Crystal & Symmetry & System & Theory & Remark & ΔE_sub [eV] \\
\hline
RuVCN & P3m1, No. 156 & W_{V} center (next to 6 N), 1 out of 8 & DFT (r2SCAN) & doubtful & 1.5 \\